DFT results

| formula | space group | case | functional | remark | mean outward shift of the defect site's first shell of neighbours [Å] | largest shift of a host atom [Å] |
|---|---|---|---|---|---|---|
| Ga4Al3Sb7 | R3 | neutral Sb vacancy (next to 3 Al and 1 Ga), 28-atom cell | r²SCAN | - | -0.275 | 0.538 |
| hexagonal N3 Zn1 Zr4 | P6₃/mmc, hexagonal | V_Zn⁰ center, 48-atom simulation cell | r²SCAN | - | -0.022 | 0.068 |
| tetragonal Au1 Pd15 Sn4 | P4/mmm, tetragonal | V_Pd⁰ center (site 1 of 6), 40-atom simulation cell | r²SCAN | - | -0.032 | 0.064 |
| monoclinic Al1 Sb2 Ti5 | C2/c, monoclinic | Ti_Al⁰ center, 32-atom simulation cell | r²SCAN | - | -0.019 | 0.038 |
| monoclinic As1 Cl1 Se1 | C2/m, monoclinic | Cl_Se⁰ center, 36-atom simulation cell | rVV10 | - | 0.133 | 0.365 |
| Y2Ir3PdGa4 | P-4m2 | neutral Pd-on-Ir antisite (4-fold site), 30-atom cell | r²SCAN | - | 0.029 | 0.070 |
| Pb4SnTe5 | Immm | neutral Pb vacancy (site 1 of 2), 30-atom cell | r²SCAN | - | 0.003 | 0.133 |
| hexagonal Ca1 N4 Zr3 | P6₃/mmc, hexagonal | V_Ca⁰ center, 48-atom simulation cell | r²SCAN | - | 0.112 | 0.114 |
| trigonal Mo3 S2 Se6 Ti1 | P3m1, trigonal | V_S⁰ center (site 2 of 2), 48-atom simulation cell | r2SCAN+rVV10 | - | -0.006 | 0.072 |
| YLu2TaO7 | Cmcm | neutral Lu-on-Y antisite, 44-atom cell | r²SCAN | - | -0.018 | 0.035 |
| In8P7Sb | R3m | neutral Sb-on-P antisite (site 6 of 7), 48-atom cell | r²SCAN | - | 0.195 | 0.292 |
| CaNi4Al8 | C2/m | neutral Ca-on-Ni antisite, 26-atom cell | r²SCAN | - | 0.164 | 0.222 |
| monoclinic Mg1 S5 Se1 Zn5 | Pm, monoclinic | V_S⁰ center (site 5 of 5), 24-atom simulation cell | HSE | - | -0.161 | 0.559 |
| rhombohedral C1 Hf6 N6 Zr1 | R3m, rhombohedral | V_N⁰ center (site 6 of 6), 42-atom simulation cell | r²SCAN | - | 0.028 | 0.044 |
| tetragonal Fe3 Mn2 Ni3 | P4mm, tetragonal | V_Mn⁰ center (next to 4 Fe and 8 Ni), 32-atom simulation cell | r²SCAN | - | -0.053 | 0.085 |
| TiTaNbCo9 | Amm2 | neutral Co vacancy (next to 8 Co, 1 Nb, 1 Ta and 2 Ti), 24-atom cell | r²SCAN | - | -0.014 | 0.112 |
| orthorhombic Fr1 Na2 P1 | Pmmn, orthorhombic | V_P⁰ center, 32-atom simulation cell | r²SCAN | - | 0.102 | 0.169 |
| Tl2SnTe5 | Fmmm | neutral Te-on-Tl antisite (next to 12 Te and 2 Tl), 32-atom cell | r²SCAN | - | -0.066 | 1.131 |
| Sc4InGaN2 | P-6m2 | neutral In vacancy, 32-atom cell | r²SCAN | - | 0.006 | 0.114 |
| monoclinic ordered Cs₀.₅K₀.₅InI₂ | P2/m, monoclinic | Cs_K⁰ center, 32-atom simulation cell | HSE | - | 0.172 | 0.192 |
| tetragonal Al5 Cu1 Mn4 | P4/mmm, tetragonal | V_Cu⁰ center, 40-atom simulation cell | r²SCAN | - | -0.052 | 0.090 |
| BaAu2Ga2 | I4/mmm | neutral Ga vacancy, 25-atom cell | r²SCAN | - | 0.117 | 0.186 |
| monoclinic Al6 In1 N8 Y1 | Pm, monoclinic | V_Al⁰ center (site 2 of 6), 32-atom simulation cell | r²SCAN | - | 0.262 | 0.304 |
| tetragonal As2 Ni1 Sr1 V1 | I4̄m2, tetragonal | Vac_Ni⁰ center, 25-atom simulation cell | r²SCAN | - | 0.044 | 0.044 |
| La2CoCrO6 | R-3 | neutral Cr vacancy, 40-atom cell | GGA-PBEsol | - | 0.028 | 0.212 |
| triclinic Ag2 Ba4 Pt1 | P1̄, triclinic | V_Ba⁰ center (next to 3 Ag and 2 Pt), 35-atom simulation cell | r²SCAN | - | 0.048 | 0.264 |
| orthorhombic Ag1 Au2 | Cmcm, orthorhombic | V_Ag⁰ center, 36-atom simulation cell | r²SCAN | - | -0.050 | 0.088 |
| orthorhombic Mg1 O4 Y2 | Imma, orthorhombic | V_Mg⁰ center, 28-atom simulation cell | r²SCAN | doubtful: the cell, or its vacuum, may be too small for this result | 0.364 | 0.464 |
| tetragonal La1 Mg1 Sb2 | P4/nmm, tetragonal | V_Mg⁰ center, 32-atom simulation cell | r²SCAN | - | -0.079 | 0.200 |
| trigonal Mg1 S3 Te3 Zn5 | P3m1, trigonal | V_Te⁰ center (site 2 of 3), 36-atom simulation cell | r²SCAN | - | -0.373 | 0.661 |
| tetragonal F2 Hg1 Tl2 | I4/mmm, tetragonal | Hg_Tl⁰ center, 25-atom simulation cell | r²SCAN | - | -0.037 | 0.497 |
| tetragonal ordered Sn₀.₃₇₅Si₀.₆₂₅ | I4̄2m, tetragonal | V_Si⁰ center (next to 4 Si), 40-atom simulation cell | r²SCAN | - | -0.442 | 0.494 |